crystal  space group  case  theory  remark  result
BiCu2SbSr2  P-4m2  on the lattice of Ca2Cu2BiSb  DFT-PBEsol  -  density of states within about 0.4 eV of the Fermi energy 0.075 states/eV per atom; GH 38.22 GPa; Hill-averaged Young's modulus 99.22 GPa; C11 129.8 GPa; C12 76.30 GPa; C13 39.30 GPa
LiFe2B2  I4/mmm  -  DFT-PBEsol  -  density of states within about 0.4 eV of the Fermi energy 0.501 states/eV per atom; highest Gamma-point phonon wavenumber of the calculated cell 769.4 cm^-1; max. atomic spin moment ms 1.562 Bohr magnetons; spin-orbit-induced magnetic anisotropy energy (positive for an easy axis) 0.088 meV atom⁻¹; volumetric magnetocrystalline anisotropy Kmc (positive for easy axis, negative for easy plane) 1.512 MJ/m³; orbital moment m_orb of the most strongly magnetic element 0.047 Bohr magnetons
CoCu15  P-6m2  -  hybrid DFT (HSE06)  -  density of states within about 0.4 eV of the Fermi energy 0.254 states/eV per atom; spin polarisation of the electronic states near the Fermi level -3.85 %; max. atomic spin moment ms 2.084 Bohr magnetons
Ag2GeMgSe2Te2  P1  -  DFT-PBEsol  -  density of states within about 0.4 eV of the Fermi energy 0.379 states/eV per atom
Nb2AsP  Cm  +3% uniaxial strain along [001]  AM05  -  density of states within about 0.4 eV of the Fermi energy 0.291 states/eV per atom
AgCo9Cu2  P-1  -  DFT (r2SCAN)  -  density of states within about 0.4 eV of the Fermi energy 0.822 states/eV per atom; spin polarisation of the electronic states near the Fermi level -69.06 %; max. atomic spin moment ms 1.937 Bohr magnetons
ordered TaW0.5Mo0.5Co4  P3m1  -  BEEF-vdW  -  density of states within about 0.4 eV of the Fermi energy 1.448 states/eV per atom; spin polarisation of the electronic states near the Fermi level -17.97 %; max. atomic spin moment ms 1.279 Bohr magnetons
Al3Hf2Ru  P6_3/mmc  +3.6% uniaxial strain along [11-20]  WC  -  density of states within about 0.4 eV of the Fermi energy 0.765 states/eV per atom
RhSb3Se3S5  Cm  -  hybrid DFT (HSE06)  -  density of states within about 0.4 eV of the Fermi energy 0.313 states/eV per atom
Al5GaPd3Ru3  Cmm2  -  AM05  -  density of states within about 0.4 eV of the Fermi energy 0.242 states/eV per atom
Co6Ge4SiSn  P6/mmm  -  DFT-PBEsol  doubtful  density of states within about 0.4 eV of the Fermi energy 0.565 states/eV per atom
Ni2Cu7Sn3  P3m1  -  DFT (r2SCAN)  -  density of states within about 0.4 eV of the Fermi energy 0.304 states/eV per atom
Al7Nb2Ni2Ta  Cm  -1.5% uniaxial strain along [010]  DFT (r2SCAN)  -  density of states within about 0.4 eV of the Fermi energy 0.563 states/eV per atom; energy relative to the unstrained structure 3.022 meV atom⁻¹; σ (uniaxial, tension positive) -4.247 GPa
ordered Sn0.5625Si0.4375  P3m1  at 4 GPa  hybrid DFT (HSE06)  -  density of states within about 0.4 eV of the Fermi energy 0.105 states/eV per atom
C12H16Cl2AuN4O2  P-1  -  r²SCAN+D4  doubtful: the average over energy may be far from the value at the Fermi level itself, and can even change the other way  density of states within about 0.4 eV of the Fermi energy 0.074 states/eV per atom
Cr3N4Nb4W  Amm2  -  TASK  -  density of states within about 0.4 eV of the Fermi energy 0.336 states/eV per atom